Calculated properties

## SiP2O7 [P63/m, hexagonal]
revTPSS results
calculated E_g (direct): 6.320 eV

## ordered In0.25Sc0.5Al0.25N [P-4m2, tetragonal], uniaxially strained by -2.25% along [100]
GW (G0W0@PBE) results
calculated E_g (direct): 2.442 eV